{"compound": "delafossite copper(I) aluminate", "space_group": "#166", "method": "the study of doping limits (r2SCAN, against HSE06's band edges)", "E_pin(p-type) − E_VBM [eV]": -1.52, "depth of the n-type pinning level below the bottom of the conduction band [eV]": 1.29}
{"compound": "ZrSnO4", "space_group": "Cmmm", "method": "the study of doping limits (r2SCAN, against HSE06's band edges)", "E_pin(p-type) − E_VBM [eV]": 0.88, "depth of the n-type pinning level below the bottom of the conduction band [eV]": -0.54}